* orthorhombic In8N3As5 (Pmm2), point defect Si_As (site 1 of 3), sublattice concentration 1/10: r2SCAN meta-GGA substitution energy 1.67 eV
* CdI2, point defect Ag_Cd in a sheet, sublattice concentration 1/16: HSE06 hybrid DFT calculated widest gap near the Fermi level 2.723 eV, net spin moment of the cell 1 μB, largest spin moment on one atom 0.209 μB
* tetragonal CaMg4Pd2 (P42/mnm), point defect Al_Mg, sublattice concentration 1/16: DFT (PBEsol) density of states within about 0.4 eV of the Fermi level 0.424 states/eV per atom
* tetragonal V4WRu (P4/mmm): DFT (PBEsol) formation energy -0.22 eV/atom
* La4Pt4MgIn (P4/m): DFT-LDA transverse speed of sound in a polycrystal 1.754 km/s, elastic Debye temperature 205.4 K
* orthorhombic TaWN2 (Cmc21): DFT (PBEsol) formation energy -0.82 eV/atom
* tetragonal Sc4BiSb2 (I-42d), point defect Sc_i^{×}, 28 atoms/cell: r2SCAN meta-GGA largest shift of a host atom 0.254 Å
* β-BiFeO3 (Pnma), (100)-oriented surface, 11.1 Å thick layer: MACE-MPA-0 (machine-learned potential) (remark: not the ground state) surface energy 0.66 J/m2
* Mg2CuAlSe4 (I-42m), Bi substituting for Mg, 1 in 8: DFT (PBEsol) net spin moment of the cell 0.925 μB, largest spin moment on one atom 0.211 μB
* trigonal TlCrVI6 (P312): HISS (remark: doubtful) hole mass (harmonic mean over directions) 0.358 m_e
* monoclinic SiO2 (C2/c), point defect Re_Si (site 1 of 2), sublattice concentration 1/18: MS0 net spin moment of the cell 1.001 μB, largest spin moment on one atom 0.777 μB
* monoclinic MgZnGa (C2/m), (100)-oriented surface, 11.3 Å thick layer: HSE06 hybrid DFT calculated band gap 0.00 eV
* orthorhombic InGa2As3 (C2221): HSE06 hybrid DFT calculated widest gap near the Fermi level 0.949 eV, calculated gap between filled and empty levels 0.949 eV
* tetragonal Mg6LaSc (P4/mmm), point defect Zr_Sc, sublattice concentration 1/4: r2SCAN+rVV10+SOC (remark: doubtful: it includes the strain energy of another functional's geometry) substitution energy 0.54 eV
* rhombohedral BSe (R3m), sheet, N = 2 layers: r2SCAN+D3(BJ) mean electron effective mass 0.31 m_e
* orthorhombic YPd3Au4 (Immm): HSE06 hybrid DFT density of states within about 0.2 eV of the Fermi level 0.283 states/eV per atom
* Nb15In (Pm-3m): r2SCAN meta-GGA density of states within about 0.4 eV of the Fermi level 1.072 states/eV per atom
* tetragonal LiBiF4 (I41/a), point defect S_F, sublattice concentration 1/16: LMBJ net spin moment of the cell 1 μB, largest spin moment on one atom 0.721 μB
* rhombohedral Sc2Te3 (R-3), (11-20)-oriented surface, 10.6 Å thick layer: SCAN electron affinity 4.87 eV
* Ti3Pd5 (P4/mmm), Cd substituting for Pd (next to 5 Pd and 5 Ti), 20% Cd: r2SCAN meta-GGA density of states within about 0.4 eV of the Fermi level 0.831 states/eV per atom
* rhombohedral WPd4 (R-3m), point defect Ag_Pd (next to 12 Pd), sublattice concentration 1/28: HSE06 hybrid DFT density of states within about 0.4 eV of the Fermi level 0.738 states/eV per atom
* Ba2AgSi, (11-20) film, ≈9-Å-thick layer with the outermost Ag substituted by Zn, indices in the ordered crystal's lattice basis: HSE06 hybrid DFT work function 2.55 eV
* tetragonal Zr4TaNbSi4 (P4/m): r2SCAN meta-GGA formation energy -0.90 eV/atom
* SrMgPt2Sn (I-4m2), neutral Pt vacancy, 25-atom cell, from the pure elements: optPBE-vdW (remark: doubtful: it includes the strain energy of another functional's geometry) formation energy 2.03 eV